First-principles data

BaZnAsH in No. 129, temperature: 300 by PET-OMat, anharmonic (SCPH), static frequency at 300 K, on a structure that the potential relaxed and DFT didn't -> static SCPH frequency of the lowest zone-center optical mode at 300 K using an MLIP 66 1/cm
MgPdO3 in R-3, temperature: 300 by PET-OMAD, anharmonic (SCPH), static frequency at 300 K, on a structure that the potential relaxed and DFT didn't -> static SCPH frequency of the lowest zone-center optical mode at 300 K using an MLIP 222 1/cm
CaRh6Si3B in P-6m2, temperature: 300 by PET-OMAD, anharmonic (SCPH), static frequency at 300 K, on a structure that the potential relaxed and DFT didn't -> static SCPH frequency of the lowest zone-center optical mode at 300 K using an MLIP 111 1/cm
tetragonal ZrOS in P4/nmm, temperature: 300 by PET-OMat, anharmonic (SCPH), static frequency at 300 K, on a structure that the potential relaxed and DFT didn't -> static SCPH frequency of the lowest zone-center optical mode at 300 K using an MLIP 150 1/cm